Compound & System & Theory & Remark & Result \\
\hline
a-In-Ga-O (cation ratio In:Ga = 2:1) & O atom (bonded to 3 In; 2.71 Å from the defect) at interstitial H (charge -1; as H on metal; nearest metals In at 1.9 Å, In at 2.0 Å, In at 2.4 Å, Ga at 2.7 Å and Ga at 3.2 Å) & r2SCAN meta-GGA & such values missed their lab check; a learned potential made the glass; usually not the lowest form at this charge & ¹⁷O quadrupole coupling constant (C_Q) 2.20 MHz; EFG tensor asymmetry 0.59 \\
amorphous InGaZnO4 with a low mass density of 5.53 g cm⁻³ & O atom (bonded to 1 In and 3 Zn; 2.73 Å from the defect) at an O vacancy holding one H (charge +1; as H on metal; the missing O was bonded to 1 In, 1 Ga and 1 Zn; nearest metals Zn at 1.9 Å, In at 2.1 Å, Ga at 2.7 Å, Zn at 3.4 Å and Zn at 3.4 Å) & HSE06 on r2SCAN geometries & such values missed their lab check; a learned potential made the glass; includes a lasting rearrangement of the glass & ¹⁷O quadrupole coupling constant (C_Q) -1.71 MHz \\
amorphous In-Ga-Zn oxide (In:Ga:Zn = 5:1:3) & O atom (bonded to 4 In at 2.09 to 2.24 Å), defect-free, quenched sample 2 & r2SCAN meta-GGA & such values missed their lab check; a learned potential made the glass & ¹⁷O quadrupole coupling constant (C_Q) 1.98 MHz; EFG tensor asymmetry 0.62 \\
amorphous In-Ga-Zn-O (In:Ga:Zn = 2:2:1) & O atom (bonded to 2 Ga and 1 Zn at 1.81 to 1.93 Å), defect-free quenched configuration #1 & r2SCAN with semicore states & such values missed their lab check; a learned potential made the glass & ¹⁷O quadrupole coupling constant (C_Q) 5.77 MHz \\
a-In-Zn-O (cation ratio In:Zn = 1:1) & O atom (bonded to 4 In; 2.97 Å from the defect) at an O vacancy holding one H (charge +1; as H on metal; the missing O was bonded to 2 In and 1 Zn; nearest metals Zn at 1.9 Å, In at 1.9 Å, In at 2.1 Å, Zn at 3.4 Å and Zn at 3.5 Å) & HSE06 on r2SCAN geometries & such values missed their lab check; a learned potential made the glass & ¹⁷O quadrupole coupling constant (C_Q) 0.73 MHz \\
amorphous In-Ga-Zn-O (In:Ga:Zn = 2:1:1) & O atom (bonded to 3 In and 1 Zn; 3.39 Å from the defect) at interstitial H (charge -1; as a hydroxyl; nearest metals In at 2.7 Å, In at 2.8 Å, In at 2.9 Å, Ga at 2.9 Å and Ga at 2.9 Å) & HSE06 on r2SCAN geometries & such values missed their lab check; a learned potential made the glass; metals trap two of the electrons, and in HSE06 such forms are almost never as stable as charge +1; includes a lasting rearrangement of the glass & ¹⁷O quadrupole coupling constant (C_Q) 3.06 MHz \\
amorphous In-Ga-Zn-O (In:Ga:Zn = 3:1:2) & O atom (bonded to 3 In and 1 Ga; 3.15 Å from the defect) at interstitial H (charge +1; as a hydroxyl; nearest metals In at 2.6 Å, In at 2.7 Å, In at 2.8 Å, Ga at 2.8 Å and In at 2.9 Å) & LAK on r2SCAN geometries & such values missed their lab check; a learned potential made the glass & ¹⁷O quadrupole coupling constant (C_Q) 2.94 MHz \\
a-Ga-Zn-O (cation ratio Ga:Zn = 2:1) & O atom (bonded to 2 Ga and 1 Zn at 1.88 to 2.13 Å), defect-free quenched configuration #1 & LAK on r2SCAN geometries & such values missed their lab check; a learned potential made the glass & ¹⁷O quadrupole coupling constant (C_Q) -3.68 MHz \\
amorphous In-Zn oxide (In:Zn = 5:1) & O atom (bonded to 4 In; 2.79 Å from the defect) at interstitial H (charge -1; as H on metal; nearest metals In at 1.9 Å, In at 2.0 Å, In at 2.2 Å, In at 3.2 Å and Zn at 3.3 Å) & LAK on r2SCAN geometries & such values missed their lab check; a learned potential made the glass; usually not the lowest form at this charge & ¹⁷O quadrupole coupling constant (C_Q) 2.03 MHz \\
amorphous In-Ga-Zn-O (In:Ga:Zn = 3:1:1) & O atom (bonded to 1 In and 2 Ga at 1.86 to 2.15 Å), defect-free quenched configuration #1 & HSE06 on r2SCAN geometries & such values missed their lab check; a learned potential made the glass & ¹⁷O quadrupole coupling constant (C_Q) 6.29 MHz \\
amorphous In-Ga-Zn-O (In:Ga:Zn = 4:2:3) & O atom (bonded to 3 In and 1 Zn at 2.07 to 2.20 Å), defect-free quenched configuration #1 & HSE06 on r2SCAN geometries & such values missed their lab check; a learned potential made the glass & ¹⁷O quadrupole coupling constant (C_Q) -1.89 MHz \\
amorphous In-Ga oxide (In:Ga = 1:5) & O atom (bonded to 3 Ga at 1.88 to 2.05 Å), defect-free, quenched sample 1 & LAK on r2SCAN geometries & such values missed their lab check; a learned potential made the glass & ¹⁷O quadrupole coupling constant (C_Q) 2.89 MHz \\
non-crystalline In2O3 & O atom (bonded to 4 In; 3.68 Å from the defect) at interstitial H (charge +1; as a hydroxyl; nearest metals In at 2.9 Å, In at 2.9 Å, In at 2.9 Å, In at 3.1 Å and In at 3.1 Å) & r2SCAN meta-GGA & such values missed their lab check; a learned potential made the glass & ¹⁷O quadrupole coupling constant (C_Q) -2.87 MHz; EFG tensor asymmetry 0.47 \\
amorphous In-Ga-Zn oxide (In:Ga:Zn = 1:3:2) & O atom (bonded to 1 Ga and 2 Zn; to 1 In, 1 Ga and 2 Zn without the defect; 2.64 Å from the defect) at interstitial H (charge +1; as a hydroxyl; nearest metals Zn at 2.4 Å, Zn at 2.5 Å, In at 2.6 Å, Zn at 2.7 Å and Zn at 3.0 Å) & HSE06 on r2SCAN geometries & such values missed their lab check; a learned potential made the glass & ¹⁷O quadrupole coupling constant (C_Q) 4.68 MHz \\
amorphous In-Zn oxide (In:Zn = 2:1) & O atom (bonded to 3 In and 1 Zn at 2.09 to 2.22 Å), defect-free, quenched sample 2 & LAK on r2SCAN geometries & such values missed their lab check; a learned potential made the glass & ¹⁷O quadrupole coupling constant (C_Q) 1.16 MHz \\